rMS-RPBEl run on NiAs-type zirconium monotelluride finished: energy of formation = -0.92 eV/atom
rSCAN run on AuSi6F5 [#63] (remark: doubtful: it includes the strain energy of another functional's geometry) finished: energy of formation = -1.04 eV/atom
rev-vdW-DF2 run on PtPdSe3S [P1] (remark: doubtful: it relaxed to a cell whose proportions differ from the given one's by over 8%) finished: energy of formation = -0.31 eV/atom
r2SCAN meta-GGA run on Hg2Cd3SSe4 [#160] finished: energy of formation = -0.55 eV/atom
HSE06 hybrid DFT run on PbPt6Ta [#38] (remark: doubtful: it includes the strain energy of another functional's geometry) finished: energy of formation = -0.53 eV/atom
PET-OMAD-S (machine-learned potential) run on Pd2W3 [#139] finished: energy of formation = 0.11 eV/atom
DFT (PBEsol) run on Ir4NiCu [P3m1] finished: energy of formation = 0.10 eV/atom
HSE06 hybrid DFT run on FeOsCaP2 [#119] (remark: doubtful: it includes the strain energy of another functional's geometry) finished: energy of formation = -0.53 eV/atom
PET-OMat-S (machine-learned potential) run on RhIrCo4Si2 [#115] finished: energy of formation = -0.25 eV/atom
MS1 run on Ca3Ag3As2Sb [P-62m] finished: energy of formation = -0.81 eV/atom
HSE06 hybrid DFT run on HfKCs2OF5 [#107] finished: energy of formation = -3.29 eV/atom
SCAN+rVV10 run on Pt2PdPbO6 [#65] finished: energy of formation = -0.86 eV/atom